First-principles data

AlCsI2Se (Immm, #71) / DFT-PBE / magnetization M: 0.00 μ_B/atom
As2Fe3O11Tl2 (C2, #5) / DFT-r2SCAN (remark: the magnetic order is undecided) / magnetization M: 0.00 μ_B/atom
Br2CoI3K2 (P-4, #81) / r2SCAN+U (remark: the magnetic order is undecided) / magnetization M: 0.38 μ_B/atom
LaScSe3 (Pnma, #62) / r2SCAN+rVV10 / magnetization M: 0.00 μ_B/atom
NbReSi (Ima2, #46) / DFT-r2SCAN / magnetization M: 0.00 μ_B/atom
BaCoO4Si (I-4, #82) / r2SCAN+U (remark: the magnetic order is undecided) / magnetization M: 0.43 μ_B/atom
Al2Ge4MoTc2 (I4mm, #107) / DFT-r2SCAN / magnetization M: 0.00 μ_B/atom
B3CoMo4 (I4/mcm, #140) / DFT-r2SCAN / magnetization M: 0.00 μ_B/atom
MoO4Zn (P2/c, #13) / r2SCAN+D4 / magnetization M: 0.00 μ_B/atom
Mn3OF5 (C2/m) / r2SCAN+U / magnetization M: 0.00 μ_B/atom
K3P (P63cm, #185) / LAK / magnetization M: 0.00 μ_B/atom
BEu2HO5 (P1, #1) / DFT-r2SCAN (remark: the magnetic order is undecided) / magnetization M: 1.33 μ_B/atom
Au2InSc2 (P4/mbm, #127) / DFT-r2SCAN / magnetization M: 0.00 μ_B/atom
AsGe2Te (R-3m, #166) / r2SCAN+rVV10 / magnetization M: 0.00 μ_B/atom
B2Be2TaTi (P63/mmc, #194) / DFT-r2SCAN / magnetization M: 0.00 μ_B/atom
Te2Br (Cm) / r2SCAN+rVV10 / magnetization M: 0.00 μ_B/atom
rutile-type IrO2 / DFT-PBEsol / magnetization M: 0.00 μ_B/atom
Cl3Co2I (C2, #5) / r2SCAN+U+rVV10 / magnetization M: 0.00 μ_B/atom
Mg13Pb5Tl (P3m1, #156) / DFT-PBEsol / magnetization M: 0.00 μ_B/atom
Re3Rh (P63/mmc, #194) / DFT-r2SCAN / magnetization M: 0.00 μ_B/atom
BaP4Rh2 (I4/mmm, #139) / DFT-r2SCAN / magnetization M: 0.00 μ_B/atom
BaFeO6Si2 (C2/c, #15) / r2SCAN+U / magnetization M: 0.00 μ_B/atom
CrF6LiMn (Immm, #71) / DFT-PBE / magnetization M: 0.89 μ_B/atom [measured: CrF6LiMn (phase not stated): saturation moment per atom 0.456 μB (4.2 K)]
Cl2Hg3Te2 (I213, #199) / HSE06+D3 / magnetization M: 0.00 μ_B/atom